Calculated properties

Within r2SCAN+rVV10, C16H12Mn3N2O16 (P-1) is found to have an elastic constant (C45) of 5.8 GPa, an elastic constant (C46) of -2.7 GPa and an elastic constant (C56) of 2.1 GPa.
Within r2SCAN+rVV10, YGaI (P-3m1) is found to have an elastic constant (C11) of 104 GPa, an elastic constant (C12) of 23.3 GPa, an elastic constant (C13) of 12.2 GPa, an elastic constant (C33) of 40.1 GPa, an elastic constant (C44) of 12.1 GPa and an elastic constant (C14) of 4.5 GPa.
Within r²SCAN, LaGaSnGe (Pmmm) is found to have an elastic constant (C11) of 109 GPa, an elastic constant (C12) of 39.8 GPa, an elastic constant (C13) of 41.2 GPa, an elastic constant (C22) of 108 GPa, an elastic constant (C23) of 50.0 GPa and an elastic constant (C33) of 103 GPa.
Within r²SCAN, Sr6Cu(CN2)2N3 (P21/c) is found to have an elastic constant (C11) of 106 GPa, an elastic constant (C12) of 39.7 GPa, an elastic constant (C13) of 34.8 GPa, an elastic constant (C22) of 121 GPa, an elastic constant (C23) of 48.9 GPa and an elastic constant (C33) of 104 GPa.
LaPd4In3 (R-3m) was studied in r²SCAN, where its elastic constant (C11) equals 157 GPa, its elastic constant (C12) equals 99.5 GPa, its elastic constant (C13) equals 71.7 GPa, its elastic constant (C33) equals 106 GPa, its elastic constant (C44) equals 26.0 GPa and its elastic constant (C14) equals -5.6 GPa.
Within r²SCAN, LaNi2SnP (P4/nmm) is found to have an elastic constant (C11) of 166 GPa, an elastic constant (C12) of 92.4 GPa, an elastic constant (C13) of 76.5 GPa, an elastic constant (C33) of 166 GPa and an elastic constant (C66) of 45.0 GPa.
Within r2SCAN+U, NiSeO4 (nickel selenate) (Pmn21) is found to have an elastic constant (C11) of 150 GPa, an elastic constant (C12) of 54.4 GPa, an elastic constant (C13) of 54.4 GPa, an elastic constant (C22) of 144 GPa, an elastic constant (C23) of 57.5 GPa and an elastic constant (C33) of 168 GPa.
YPdZnIn (F-43m) was studied in r²SCAN, where its elastic constant (C11) equals 119 GPa, its elastic constant (C12) equals 82.6 GPa and its elastic constant (C44) equals 43.5 GPa.
Within r2SCAN+rVV10, PdSe6Br2 (P-1) is found to have an elastic constant (C45) of -1.8 GPa, an elastic constant (C46) of -4.6 GPa and an elastic constant (C56) of 5.4 GPa.
Within r²SCAN, Ca2IrCu3 (R-3m) is found to have an elastic constant (C11) of 147 GPa, an elastic constant (C12) of 69.6 GPa, an elastic constant (C13) of 72.8 GPa, an elastic constant (C33) of 178 GPa, an elastic constant (C44) of 45.0 GPa and an elastic constant (C14) of 10.2 GPa.
Within r²SCAN, TlI-type AgCl (Cmcm) (remark: elastically unstable) is found to have an elastic constant (C11) of 84.2 GPa, an elastic constant (C12) of 30.8 GPa, an elastic constant (C13) of 61.5 GPa, an elastic constant (C22) of 50.2 GPa, an elastic constant (C23) of 41.0 GPa and an elastic constant (C33) of 76.3 GPa.
Ti5Ru6Al (Immm) was studied in r²SCAN, where its elastic constant (C44) equals 98.2 GPa, its elastic constant (C55) equals 155 GPa and its elastic constant (C66) equals 98.2 GPa.
marcasite-type osmium ditelluride was studied in r²SCAN, where its elastic constant (C44) equals 61.8 GPa, its elastic constant (C55) equals 94.8 GPa and its elastic constant (C66) equals 115 GPa.
Within r²SCAN, MgIr8 (I4/mmm) is found to have an elastic constant (C11) of 552 GPa, an elastic constant (C12) of 159 GPa, an elastic constant (C13) of 202 GPa, an elastic constant (C33) of 534 GPa, an elastic constant (C44) of 208 GPa and an elastic constant (C66) of 144 GPa.
cubic strontium manganite was studied in r2SCAN+U, where its elastic constant (C11) equals 345 GPa, its elastic constant (C12) equals 111 GPa and its elastic constant (C44) equals 137 GPa.
Within r²SCAN, LaAg(SeO4)2 (P-1) is found to have an elastic constant (C45) of 5.6 GPa, an elastic constant (C46) of 0.5 GPa and an elastic constant (C56) of -2.1 GPa.